Calculated properties

When the band of the Ge-N stretch of NH2 bonded to Ge (mixed with the wag of NH2 bonded to Ge; the lower in wavenumber of 2 such; one mode per cell) at the reacting site after the step NH3(g) → NH2* + H* (at the two atoms of one dimer (bare Ge and bare Ge)) on otherwise hydrogen-saturated 2×1 silicon (001) surface (2.4 nm² cell) is calculated with PBEsol (remark: the product may have lower forms), the mean length of the bonds involved in the stretch is 1.859 Å.
When the band of the symmetric N-C stretch of CH3 bonded to N (mixed with the rock of CH3 bonded to N; 2 modes per cell) at the reacting site before the step O-Hf(C5H5)(NMe2)2* → O-HfH(C5H5)(NMe2)* + MeN=CH2 (earlier: HfCp(NMe2)3 binds at O-H and loses NMe2 as HNMe2) on α-cristobalite SiO2(101) with 4.9 single silanols per nm² (1.6 nm² cell) is calculated with PBEsol, the mean length of the bonds involved in the stretch is 1.457 Å.